Calculated properties

formula & space group & case & method & remark & formation enthalpy [eV atom⁻¹] \\
\hline
chalcopyrite SnBeP2 & - & - & DFT-PBE & - & -0.24 \\
ordered In0.75Ga0.25Se0.5S0.5 & Pm & - & PBE+D3 & doubtful: it includes the strain energy of another functional's geometry & -0.57 \\
Al4GaAs3Sb2 & R3m & - & DFT-PBE & - & -0.30 \\
ordered In0.25Ga0.75As & Cm & - & DFT-PBE & - & -0.29 \\
α-titanium nitride iodide & Pmmn & - & DFT (r2SCAN) & doubtful: it includes the strain energy of another functional's geometry & -1.42 \\
Al2Rb2As2O7 & Imm2 & - & DFT (r2SCAN) & - & -2.35 \\
Bi2Sn6AuPd & P2 & - & DFT-PBEsol & - & -0.17 \\
TiSn2SiO8 & Immm & - & SevenNet-l3i5 (machine-learned potential) & - & -2.14 \\
GeBi2Te4 & R3m & freestanding sheet, 1 layer & r2SCAN+rVV10 & - & -0.14 \\
ordered Sc0.5In0.5N & C2/m & - & MACE-MPA-0 (machine-learned potential) & - & -0.82 \\
ordered YRe2Si0.5Ge0.5C & Amm2 & - & DFT-PBEsol & - & -0.40 \\
Pt3Ni3ZrHf5Ge6 & Pmm2 & - & DFT-PBEsol & - & -0.88 \\